Task: estimate the DD-r2SCAN result for N_i in β-Si3N4 (μ_tot(q = +2) = 1 μB, μ_tot(q = +1) = 0 μB) (remark: from an extrapolated curve; such barriers missed their lab check, and real ones can be far lower).
Answer: classical thermal barrier for hole capture from the 1D configuration-coordinate model, starting charge state +1 0.16 eV and ΔE_b for h⁺ capture (Marcus), initial charge state +1 0.07 eV

Q: What does HISS give for a vacancy of Hf in HfO2 (Pca21) (net spin 0 μB at charge -2 and 1 μB at charge -3, in a metastable form at charge -3) (remark: a lower electronic state was found; one charge is never the lowest (negative U); one vibration describes it poorly; such barriers missed their lab check, and real ones can be far lower)?
A: The classical thermal barrier for hole capture from the 1D configuration-coordinate model, starting charge state -3 is 0.48 eV.